DFT results

crystal; space group; system; theory; result
BiSeBr; R3m, No. 160; -; PET-OMat-S+D3(BJ) (machine-learned potential); "average lattice thermal conductivity at 300 K 2.667 W/m-K; lattice thermal conductivity perpendicular to the c axis at 300 K 3.578 W/m-K; c-axis component of the lattice thermal conductivity tensor at 300 K 0.847 W/m-K; κl,avg (300 K, no isotope scattering) 2.686 W/m-K"
NiRh2MgC; P4/mmm, No. 123; (110) in-plane biaxial strain of -1.6%; r2SCAN meta-GGA; "lattice parameter along the a axis 4.040 angstrom; lattice parameter c 3.703 angstrom; theoretical density 8.267 g/cm^3; average nearest-neighbor distance ⟨dNN⟩ 2.097 angstrom; minimum first-shell distance around Mg 2.740 angstrom; longest Mg–neighbour distance in the first coordination sphere 2.899 angstrom"
Al3BN2P2; Cm; -; HSE06 hybrid DFT; calculated VBM–CBM gap 1.13 eV
HfLaSbO6; P312, No. 149; -; DD-r²SCANH; calculated VBM–CBM gap 6.38 eV
LuLiS2; I41/amd, No. 141; -; DFT-LDA; calculated VBM–CBM gap 1.55 eV
Al5InAs3Sb3; P3m1, No. 156; (11-20) in-plane biaxial strain of -1%; sX-LDA; calculated VBM–CBM gap 0.65 eV
CsCl-type AlNi; -; -1% [110] uniaxial strain; HSE06 hybrid DFT; lowest zone-center optical phonon frequency (negative if imaginary) 288.1 1/cm
HfLuSbO6; P312, No. 149; -; DFT (PBEsol); "c33 174.7 GPa; c44 88.02 GPa; Poisson's ratio from the Hill-averaged bulk and shear moduli 0.290; longitudinal acoustic velocity (polycrystalline average) 5.621 km s⁻¹; aggregate shear-wave velocity VS 3.059 km s⁻¹; elastic-constant Debye temperature TD 434.2 K"